Computed values

* Ca-Zr-Ir compound CaZrIr (P4/nmm, no. 129): PBEsol ab-plane ρ × λ 10.08 10⁻¹⁶ Ω m², ρλ along the c-axis 37.20 10⁻¹⁶ Ω m², VRH Poisson's ratio 0.385, polycrystalline P-wave velocity 3.669 km s⁻¹, polycrystalline transverse sound velocity 1.588 km s⁻¹, Θ_D (elastic) 185.0 K
* NiAs-type TiAs, at 6 gigapascals: r²SCAN ab-plane ρ × λ 16.73 10⁻¹⁶ Ω m², ρλ along the c-axis 8.931 10⁻¹⁶ Ω m²
* yttrium scandium indium oxide Y2ScInO (P4/mmm, no. 123): PBEsol ab-plane ρ × λ 13.81 10⁻¹⁶ Ω m², ρλ along the c-axis 14.80 10⁻¹⁶ Ω m², VRH Poisson's ratio 0.252, polycrystalline P-wave velocity 5.329 km s⁻¹, polycrystalline transverse sound velocity 3.070 km s⁻¹, Θ_D (elastic) 375.4 K
* Ru-Ni compound Ru2Ni (P-62m, no. 189): PBEsol ab-plane ρ × λ 8.459 10⁻¹⁶ Ω m², ρλ along the c-axis 5.362 10⁻¹⁶ Ω m², VRH Poisson's ratio 0.305, polycrystalline P-wave velocity 6.507 km s⁻¹, polycrystalline transverse sound velocity 3.446 km s⁻¹, Θ_D (elastic) 494.7 K